| formula | system | method | d_Ti–N (newly formed bond, final state) [Å] |
|---|---|---|---|
| β-Si3N4(0001) terminated with 6.0 NH2 and 6.0 NH groups per nm² | reaction N-Ti(NMe2)3* + N2H4 → N-Ti(NMe2)2(NHNH2)* + HNMe2 (co-reactant's ligand exchange; following N-H* + Ti(NMe2)4 → N-Ti(NMe2)3* + HNMe2; the grafted Ti is bonded to one NH of the surface), A_cell = 1.50 nm² | r²SCAN+rVV10 | 1.91 |